Within r2SCAN, interstitial O near the interface of amorphous HfO2 on amorphous SiO2 (3.4 Å into the amorphous HfO2 from interface 2, bonded to 2 O at charge +2, bonded to 4 Hf at charge -2) (remark: one site in one model; shallow levels aren't counted; includes a wider rearrangement of the stack; the defect moves or rebonds away from this site) is found to have a stable charge state at the VBM of amorphous HfO2 of 0.00 e and a stable charge state with the Fermi level at the conduction band minimum of a-HfO2 of -2 e.